DFT results

Calculations on a C–N defect pair (C_{B}–N_{B}) in h-boron nitride (P63/mmc, hexagonal) (at the measured lattice, charge 0, spin 1/2, about C1 symmetry, nucleus: B with 3 N at 1.45 to 1.47 Å, 2.49 Å from the atom with the most spin) with r2SCAN on HSE06 geometries yield a ¹¹B nuclear quadrupole coupling eQV_zz/h of 3.46 MHz and a ∫(ρ↑ − ρ↓) dV over the atom's Voronoi cell of 0.033 electrons.